DFT results

* amorphous InGaZnO4, Ga atom (neighbours O at 1.79, 1.83, 1.83 and 1.89 Å; nearest metal Ga at 3.08 Å; 3.79 Å from the defect) at interstitial H (charge +1; as a hydroxyl; nearest metals Ga at 2.4 Å, Zn at 2.5 Å, In at 2.7 Å, Ga at 2.8 Å and In at 3.1 Å): LAK on r2SCAN geometries (remark: such values missed their lab check; a learned potential made the glass; the sign means little, as η is near 1) quadrupole coupling C_Q of ⁷¹Ga -20.7 MHz, field-gradient asymmetry η 0.93